indium pyrosilicate (In₂Si₂O₇) in C2/m, n-type carriers
functional: HSE06+SOC
absolute Seebeck coefficient S(T = 600 K) at doping level N = 1e+18 cm⁻³: -461 μV/K
absolute Seebeck coefficient S(T = 600 K) at doping level N = 1e+19 cm⁻³: -266 μV/K
absolute Seebeck coefficient S(T = 600 K) at doping level N = 1e+20 cm⁻³: -102 μV/K

HgS in P63/m, holes
functional: HSE06+SOC
absolute Seebeck coefficient S(T = 900 K) at doping level N = 1e+18 cm⁻³: 330 μV/K
absolute Seebeck coefficient S(T = 900 K) at doping level N = 1e+19 cm⁻³: 365 μV/K
absolute Seebeck coefficient S(T = 900 K) at doping level N = 1e+20 cm⁻³: 182 μV/K
absolute Seebeck coefficient S(T = 900 K) at doping level N = 1e+21 cm⁻³: 48 μV/K

V₄CaO₁₀ in Pmm2
functional: r2SCAN+U and HSE06
wavenumber ν̃ of the most intense IR line: 537 cm-1
absolute infrared intensity of the most intense band: 5143 km/mol
total infrared absorption intensity: 16945 km/mol
highest polar longitudinal optical phonon frequency: 1096 cm-1

GeAsSe in Pnna, As 3d level, reference: arsenic, in space group 166
functional: r2SCAN meta-GGA
EB measured from E_VBM: 40.43 eV
shift in binding energy: -1.27 eV
core-level shift in the initial-state approximation: -1.60 eV
final-state contribution to the CLS: 0.33 eV

Ba5Ru2O10 in C2221
functional: r2SCAN meta-GGA
E above hull: 0.0 meV atom⁻¹
cohesion energy: 5.37 eV/atom
D_calc: 6.29 g cm⁻³

PdCs₂Sb₂ in Cmcm, n-type carriers
functional: HSE06+SOC
maximum S²σ/τ at room temperature: 15 ×10¹⁰ W/(m K² s)
maximum S²σ/τ at 600 K: 38 ×10¹⁰ W/(m K² s)
maximum S²σ/τ at 900 K: 55 ×10¹⁰ W/(m K² s)

TKP (K₃PO₄) in Pnma
functional: r2SCAN meta-GGA
1D u_rms(K) at 0 K: 0.061 Å
1D u_rms(P) at 0 K: 0.045 Å
1D u_rms(O) at 0 K: 0.069 Å

magnesium molybdate (MgMoO₄) in I4₁/amd, n-type carriers
functional: r2SCAN+SOC
absolute Seebeck coefficient S(T = 300 K) at doping level N = 1e+18 cm⁻³: -564 μV/K
absolute Seebeck coefficient S(T = 300 K) at doping level N = 1e+19 cm⁻³: -367 μV/K
absolute Seebeck coefficient S(T = 300 K) at doping level N = 1e+20 cm⁻³: -183 μV/K
absolute Seebeck coefficient S(T = 300 K) at doping level N = 1e+21 cm⁻³: -86 μV/K

ikunolite (Bi₄S₃) in R-3m
functional: r2SCAN+rVV10
1D u_rms(Bi) at 298 K: 0.127 Å
1D u_rms(S) at 298 K: 0.122 Å

Ti₃PtS₈ in R-3m, holes
functional: HSE06+SOC
absolute Seebeck coefficient S(T = 900 K) at doping level N = 1e+18 cm⁻³: 273 μV/K
absolute Seebeck coefficient S(T = 900 K) at doping level N = 1e+19 cm⁻³: 434 μV/K
absolute Seebeck coefficient S(T = 900 K) at doping level N = 1e+20 cm⁻³: 261 μV/K
absolute Seebeck coefficient S(T = 900 K) at doping level N = 1e+21 cm⁻³: 106 μV/K

AlScCO in R-3m, at 600 kelvin
functional: r2SCAN meta-GGA
phononic part of the thermal conductivity: 8.0 W m-1 K-1
κL (isotopically pure): 8.0 W m-1 K-1
lattice thermal conductivity κL for 100 nm grains: 5.6 W m-1 K-1
thermal diffusivity α (lattice only): 2.5 mm²/s
volumetric heat capacity at constant volume: 3.24 MJ/(m³ K)
anharmonic linewidth/frequency (heat-capacity-weighted, %): 3.8

GaMnGe in P4/nmm
functional: DFT (PBEsol)
current-weighted average electron MFP ⟨ℓ⟩ at room temperature: 2.1 nm
unsigned degree of spin polarization of the electric current: 0.0 %